We ran r²SCAN+rVV10 on Bi4CuLa2 [P-4m2] and found that its N(EF) is 0.42 per eV per atom.
We ran r2SCAN meta-GGA on La2Pt2Zn3 [C2/m] and found that its N(EF) is 0.45 per eV per atom.
When Ga3Ir2Sr2 [C2/m] is calculated with r2SCAN meta-GGA, the N(EF) is 0.42 per eV per atom.
We ran r²SCAN+rVV10 on K3Ce2ThSe6 [C2/m] and found that its N(EF) is 0.68 per eV per atom.
When Au6Zn5Ga [Cmmm] is calculated with r2SCAN meta-GGA, the N(EF) is 0.23 per eV per atom.
When Ag2Se [Fm-3m] is calculated with r2SCAN meta-GGA, the N(EF) is 0.019 per eV per atom.
When V2CSb [P63/mmc] is calculated with r2SCAN meta-GGA, the N(EF) is 0.43 per eV per atom.
We ran r2SCAN meta-GGA on CuMnPd6 [P4/mmm] and found that its N(EF) is 0.93 per eV per atom.
We ran r²SCAN+rVV10 on rhombohedral Sb and found that its N(EF) is 0.074 per eV per atom.
When Cu5Ni5Y2 [Pmmm] is calculated with r2SCAN meta-GGA, the N(EF) is 0.56 per eV per atom.
When AgMg3Rh2 [Cmmm] is calculated with r2SCAN meta-GGA, the N(EF) is 0.19 per eV per atom.
When Au2PdSn2 [C2/c] is calculated with r2SCAN meta-GGA, the N(EF) is 0.31 per eV per atom.
We ran r2SCAN meta-GGA on In2MgSr [P4/mmm] and found that its N(EF) is 0.31 per eV per atom.
When Au3InLa2 [Fmmm] is calculated with r2SCAN meta-GGA, the N(EF) is 0.67 per eV per atom.
We ran r²SCAN+rVV10 on B2CI5La4 [C2/m] and found that its N(EF) is 0.11 per eV per atom.
When YZn3Al [I4mm] is calculated with r2SCAN meta-GGA, the N(EF) is 0.33 per eV per atom.